DFT results

When Sn₂AsTe(112̄0) in No. 166 (film thickness 8.4 Å) is calculated with r²SCAN, the density of states within about 0.2 eV of the Fermi energy is 0.314 states/eV per atom.